Simulation summary

According to DFT-r2SCAN, the (001) surface of Zn3Mn3O8 in C2/m (ending in half a plane of Mn over Zn, from the bulk band edges) has an EA of 3.3 eV.